compound	space group	method	result
tetragonal ordered BaZr0.25Ti0.75O3	I4mm	G0W0@r2SCAN, before the exciton	theoretical band gap by G0W0, before the exciton 3.80 eV
Ba4TiNb9O18	P4/mmm	r2SCAN, from the Fermi surface	mean plasma frequency 2.70 eV